Simulation summary

With DFT (r2SCAN), we obtain for orthorhombic Ca7HfN6 (Ibam) an electrons per atom (filled shells, Hf 5d) of 2.4, a band centre from the valence band top (filled shells, Hf 5d) of -1.98 eV, an electrons per atom (filled shells, N 2p) of 4.7 and a band centre from the valence band top (filled shells, N 2p) of -1.05 eV.

With DFT (r2SCAN), we obtain for cubic Y6Mg23Zn (Fm-3m) an electrons per atom (filled shells, Y 4d) of 2.6, a band centre from the Fermi level (filled shells, Y 4d) of -1.10 eV, an electrons per atom (filled shells, Zn 3d) of 9.9 and a band centre from the Fermi level (filled shells, Zn 3d) of -7.12 eV.

With r²SCAN+rVV10, we obtain for monoclinic KC6HO4Cl2·2H2O (P2_1/c) an electrons per atom (filled shells, K 3p) of 6.0, a band centre from the valence band top (filled shells, K 3p) of -11.74 eV, an electrons per atom (filled shells, H 1s) of 0.4, a band centre from the valence band top (filled shells, H 1s) of -7.75 eV, an electrons per atom (filled shells, C 2p) of 2.2 and a band centre from the valence band top (filled shells, C 2p) of -5.93 eV.

Calculations on Sc6C2Se3S (C2/m) with DFT (r2SCAN) yield an electrons per atom (filled shells, Sc 3d) of 1.8, a band centre from the Fermi level (filled shells, Sc 3d) of -3.44 eV, an electrons per atom (filled shells, C 2p) of 3.5, a band centre from the Fermi level (filled shells, C 2p) of -2.61 eV, an electrons per atom (filled shells, Se 4p) of 4.8 and a band centre from the Fermi level (filled shells, Se 4p) of -4.44 eV.

With DFT (r2SCAN), we obtain for tetragonal ThMgGe2 (I4/mmm) an electrons per atom (filled shells, Th 6d) of 2.8, a band centre from the Fermi level (filled shells, Th 6d) of -2.76 eV, an electrons per atom (filled shells, Th 5f) of 0.5, a band centre from the Fermi level (filled shells, Th 5f) of -1.45 eV, an electrons per atom (filled shells, Ge 4s) of 1.4 and a band centre from the Fermi level (filled shells, Ge 4s) of -8.22 eV.

Calculations on rhombohedral Ca4AgCd3 (R-3m) with DFT (r2SCAN) yield an electrons per atom (filled shells, Ag 4d) of 9.9, a band centre from the Fermi level (filled shells, Ag 4d) of -4.82 eV, an electrons per atom (filled shells, Cd 4d) of 10 and a band centre from the Fermi level (filled shells, Cd 4d) of -8.95 eV.

With DFT (r2SCAN), we obtain for Yb2MgOsO6 (R-3) an electrons per atom (filled shells, O 2p) of 5.0 and a band centre from the valence band top (filled shells, O 2p) of -4.58 eV.

Calculations on Ag3MnBr7 (Cm) with r²SCAN+U+rVV10 yield an electrons per atom (filled shells, Ag 4d) of 9.7, a band centre from the Fermi level (filled shells, Ag 4d) of -3.10 eV, an electrons per atom (filled shells, Mn 3d) of 5.2, a band centre from the Fermi level (filled shells, Mn 3d) of -3.72 eV, an electrons per atom (filled shells, Br 4p) of 5.5 and a band centre from the Fermi level (filled shells, Br 4p) of -2.38 eV.

With r²SCAN+rVV10, we obtain for triclinic (NH4)4(HTeOF3)(HTeSO5F3)(SO4) (P1) an electrons per atom (filled shells, Te 5p) of 1.7, a band centre from the valence band top (filled shells, Te 5p) of -4.75 eV, an electrons per atom (filled shells, S 3p) of 1.2, a band centre from the valence band top (filled shells, S 3p) of -5.73 eV, an electrons per atom (filled shells, O 2p) of 4.9 and a band centre from the valence band top (filled shells, O 2p) of -2.65 eV.

Calculations on Y5Ag2In4 (Pbam) with DFT (r2SCAN) yield an electrons per atom (filled shells, In 5p) of 2.4 and a band centre from the Fermi level (filled shells, In 5p) of -2.09 eV.

Calculations on Cs2CdMnBr6 (R-3m) with r²SCAN+U+rVV10 yield an electrons per atom (filled shells, Cs 5p) of 6.0, a band centre from the valence band top (filled shells, Cs 5p) of -6.97 eV, an electrons per atom (filled shells, Cd 4d) of 10, a band centre from the valence band top (filled shells, Cd 4d) of -7.63 eV, an electrons per atom (filled shells, Mn 3d) of 5.2 and a band centre from the valence band top (filled shells, Mn 3d) of -3.21 eV.

Calculations on monoclinic C5H3N2S2 (P2_1) with r²SCAN+rVV10 yield an electrons per atom (filled shells, C 2p) of 2.5, a band centre from the valence band top (filled shells, C 2p) of -6.41 eV, an electrons per atom (filled shells, H 1s) of 0.6, a band centre from the valence band top (filled shells, H 1s) of -7.26 eV, an electrons per atom (filled shells, N 2p) of 3.3 and a band centre from the valence band top (filled shells, N 2p) of -4.82 eV.

Calculations on trigonal Ba3CrSb2O9 (P-3m1) with r²SCAN+U yield an electrons per atom (filled shells, Ba 5p) of 5.9, a band centre from the Fermi level (filled shells, Ba 5p) of -12.78 eV, an electrons per atom (filled shells, Cr 3d) of 4.1, a band centre from the Fermi level (filled shells, Cr 3d) of -3.56 eV, an electrons per atom (filled shells, Sb 5s) of 0.9 and a band centre from the Fermi level (filled shells, Sb 5s) of -9.35 eV.

With DFT (r2SCAN), we obtain for triclinic Ac3PdO6 (P-1) an electrons per atom (filled shells, O 2p) of 4.7 and a band centre from the valence band top (filled shells, O 2p) of -2.01 eV.

Calculations on monoclinic CaPt3Ga6 (P2_1/m) with DFT (r2SCAN) yield an electrons per atom (filled shells, Pt 5d) of 9.0, a band centre from the Fermi level (filled shells, Pt 5d) of -3.91 eV, an electrons per atom (filled shells, Ga 4s) of 1.1, a band centre from the Fermi level (filled shells, Ga 4s) of -6.82 eV, an electrons per atom (filled shells, Ga 4p) of 2.2 and a band centre from the Fermi level (filled shells, Ga 4p) of -3.85 eV.

Calculations on triclinic C8H19N3O2SSn2 (P-1) with r²SCAN+rVV10 yield an electrons per atom (filled shells, Sn 5p) of 1.2, a band centre from the valence band top (filled shells, Sn 5p) of -3.81 eV, an electrons per atom (filled shells, C 2p) of 3.1, a band centre from the valence band top (filled shells, C 2p) of -5.06 eV, an electrons per atom (filled shells, O 2p) of 4.9 and a band centre from the valence band top (filled shells, O 2p) of -3.51 eV.

Calculations on tetragonal CaRh2Ga2 (I4/mmm) with DFT (r2SCAN) yield an electrons per atom (filled shells, Rh 4d) of 8.5, a band centre from the Fermi level (filled shells, Rh 4d) of -2.42 eV, an electrons per atom (filled shells, Ga 4s) of 1.2, a band centre from the Fermi level (filled shells, Ga 4s) of -6.91 eV, an electrons per atom (filled shells, Ga 4p) of 2.3 and a band centre from the Fermi level (filled shells, Ga 4p) of -2.93 eV.

With DFT (r2SCAN), we obtain for C36 HfZn2 (P6_3/mmc) an electrons per atom (filled shells, Hf 5d) of 3.6, a band centre from the Fermi level (filled shells, Hf 5d) of -1.81 eV, an electrons per atom (filled shells, Zn 3d) of 9.9 and a band centre from the Fermi level (filled shells, Zn 3d) of -7.46 eV.

Calculations on tetragonal Ti2Ni2RhIrAl2 (P-4m2) with DFT (r2SCAN) yield an electrons per atom (filled shells, Ir 5d) of 8.1, a band centre from the valence band top (filled shells, Ir 5d) of -3.73 eV, an electrons per atom (filled shells, Al 3p) of 2.5 and a band centre from the valence band top (filled shells, Al 3p) of -3.83 eV.

Calculations on orthorhombic Sr3Rh2Zn3 (Pnma) with DFT (r2SCAN) yield an electrons per atom (filled shells, Rh 4d) of 9.0, a band centre from the Fermi level (filled shells, Rh 4d) of -1.82 eV, an electrons per atom (filled shells, Zn 3d) of 10 and a band centre from the Fermi level (filled shells, Zn 3d) of -7.15 eV.

With DFT (r2SCAN), we obtain for monoclinic Eu3P3N7 (P2/c) an electrons per atom (filled shells, N 2p) of 4.1 and a band centre from the valence band top (filled shells, N 2p) of -5.58 eV.

With DFT (r2SCAN), we obtain for V5Ni4Pd (P4/mmm) an electrons per atom (filled shells, V 3d) of 4.0, a band centre from the Fermi level (filled shells, V 3d) of -1.87 eV, an electrons per atom (filled shells, Ni 3d) of 8.8, a band centre from the Fermi level (filled shells, Ni 3d) of -2.47 eV, an electrons per atom (filled shells, Pd 4d) of 9.2 and a band centre from the Fermi level (filled shells, Pd 4d) of -3.96 eV.

Calculations on LaAg2Zn (Cmcm) with DFT (r2SCAN) yield an electrons per atom (filled shells, La 5d) of 2.4, a band centre from the Fermi level (filled shells, La 5d) of -1.99 eV, an electrons per atom (filled shells, La 4f) of 0.2, a band centre from the Fermi level (filled shells, La 4f) of -1.61 eV, an electrons per atom (filled shells, Ag 4d) of 9.8 and a band centre from the Fermi level (filled shells, Ag 4d) of -5.10 eV.

With r²SCAN+rVV10, we obtain for tetragonal Fr2PoBr2Cl4 (I4/mmm) an electrons per atom (filled shells, Po 6p) of 2.5, an electrons per atom (filled shells, Br 4p) of 5.5, a band centre from the valence band top (filled shells, Br 4p) of -1.13 eV, an electrons per atom (filled shells, Cl 3p) of 5.5 and a band centre from the valence band top (filled shells, Cl 3p) of -1.72 eV.

With r²SCAN+rVV10, we obtain for C2H7N9O3 (P-1) an electrons per atom (filled shells, C 2p) of 2.2, a band centre from the valence band top (filled shells, C 2p) of -6.40 eV, an electrons per atom (filled shells, H 1s) of 0.4, a band centre from the valence band top (filled shells, H 1s) of -7.88 eV, an electrons per atom (filled shells, O 2p) of 4.7 and a band centre from the valence band top (filled shells, O 2p) of -3.92 eV.

With DFT (r2SCAN), we obtain for monoclinic Ta3Nb2In (C2/m) an electrons per atom (filled shells, In 5p) of 2.4 and a band centre from the Fermi level (filled shells, In 5p) of -2.81 eV.

Calculations on rhombohedral Sc3Ir4Zn (R-3m) with DFT (r2SCAN) yield an electrons per atom (filled shells, Sc 3d) of 1.9, a band centre from the Fermi level (filled shells, Sc 3d) of -2.80 eV, an electrons per atom (filled shells, Ir 5d) of 8.2, a band centre from the Fermi level (filled shells, Ir 5d) of -2.68 eV, an electrons per atom (filled shells, Zn 3d) of 10 and a band centre from the Fermi level (filled shells, Zn 3d) of -6.92 eV.

With DFT (r2SCAN), we obtain for Ti3NiPd3As4 (Pm) an electrons per atom (filled shells, Ti 3d) of 2.9, a band centre from the Fermi level (filled shells, Ti 3d) of -2.25 eV, an electrons per atom (filled shells, Ni 3d) of 8.9, a band centre from the Fermi level (filled shells, Ni 3d) of -2.14 eV, an electrons per atom (filled shells, Pd 4d) of 9.2 and a band centre from the Fermi level (filled shells, Pd 4d) of -3.76 eV.

Calculations on monoclinic Eu2InNbO6 (P2_1/c) with DFT (r2SCAN) yield an electrons per atom (filled shells, Eu 5d) of 0.9, a band centre from the valence band top (filled shells, Eu 5d) of -5.84 eV, an electrons per atom (filled shells, Eu 4f) of 6.8, a band centre from the valence band top (filled shells, Eu 4f) of -0.17 eV, an electrons per atom (filled shells, In 5s) of 0.5 and a band centre from the valence band top (filled shells, In 5s) of -8.67 eV.

With DFT (r2SCAN), we obtain for monoclinic Hf2Se3 (P2_1/m) an electrons per atom (filled shells, Hf 5d) of 2.9, an electrons per atom (filled shells, Se 4p) of 4.5 and a band centre from the Fermi level (filled shells, Se 4p) of -4.37 eV.

With DFT (r2SCAN), we obtain for monoclinic CuAgGa (C2/m) an electrons per atom (filled shells, Ga 4p) of 2.6 and a band centre from the Fermi level (filled shells, Ga 4p) of -3.76 eV.

With DFT (r2SCAN), we obtain for elpasolite K2NaScF6 (Fm-3m) an electrons per atom (filled shells, K 3p) of 6.0, a band centre from the valence band top (filled shells, K 3p) of -9.64 eV, an electrons per atom (filled shells, Sc 3d) of 1.1, a band centre from the valence band top (filled shells, Sc 3d) of -1.64 eV, an electrons per atom (filled shells, F 2p) of 5.7 and a band centre from the valence band top (filled shells, F 2p) of -0.94 eV.